First-principles data

[DFT-PBEsol] Ti3HfN2 [#38]: DOS near EF (about ±0.4 eV) = 0.500 states/eV per atom
[DFT (LDA)] W3TaSe8 [#25], Bi_Se (site 2 of 4), doped with 12.5% bismuth: DOS near EF (about ±0.4 eV) = 0.260 states/eV per atom
[DFT-PBE] NbZr3O8 [#25], neutral V_O (site 2 of 6), 24-atom supercell (remark: doubtful): DOS near EF (about ±0.4 eV) = 0.312 states/eV per atom
[AM05] PdPtSi [#119], neutral V_Pd, 24-atom supercell: DOS near EF (about ±0.4 eV) = 0.402 states/eV per atom
[DFT-PBE] ZrTiSi4 [F222]: DOS near EF (about ±0.4 eV) = 0.360 states/eV per atom
[DFT-PBE] TiZr3HfN5 [#160], Pb_Hf, 1 of 4 replaced: DOS near EF (about ±0.4 eV) = 0.322 states/eV per atom
[rev-vdW-DF2] SnWSe4 [#187], Sb_Se (next to 3 W), doped with 25% antimony (remark: doubtful: the average over energy may be far from the value at the Fermi level itself, and can even change the other way): DOS near EF (about ±0.4 eV) = 0.381 states/eV per atom
[DFT-r2SCAN] MnTe [P-3m1], neutral Te interstitial, 36-atom cell: DOS near EF (about ±0.4 eV) = 0.238 states/eV per atom, spin polarisation near the Fermi level = 1.96 %, net μ_spin per cell = 0.936 Bohr magnetons, highest spin magnetic moment among all atomic sites = 4.156 Bohr magnetons
[DFT-r2SCAN] Rh2CuSe4 [#141], I_Se, 1 of 16 replaced: DOS near EF (about ±0.4 eV) = 0.421 states/eV per atom
[DFT (LDA)] chromium monoboride (CrB) [#63], neutral H_i, 24-atom supercell: DOS near EF (about ±0.4 eV) = 0.682 states/eV per atom
[DFT-PBE] NbTa2N3 [#174], O_N, 1 of 18 replaced: DOS near EF (about ±0.4 eV) = 0.172 states/eV per atom
[DFT-PBE] GeSi3 [R-3], neutral Ge vacancy, 32-atom cell: DOS near EF (about ±0.4 eV) = 0.203 states/eV per atom